Calculated properties

compound & system & functional & remark & ⁷¹Ga quadrupolar coupling constant C_Q [MHz] & asymmetry η$_Q$ of the quadrupole coupling tensor \\
\hline
Ga-Zn-O in the amorphous phase (Ga:Zn at. ratio 2:1) & Ga atom (neighbours O at 1.80, 1.87, 1.88 and 1.88 Å; nearest metal Ga at 2.87 Å; 2.11 Å from the defect) at an O vacancy (charge +2; the missing O was bonded to 2 Ga and 2 Zn; nearest metals Ga at 2.1 Å, Zn at 2.2 Å, Ga at 2.4 Å, Ga at 3.5 Å and Zn at 3.5 Å) & r2SCAN & such values missed their lab check; a learned potential made the glass; includes a lasting rearrangement of the glass & 29.0 & 0.78 \\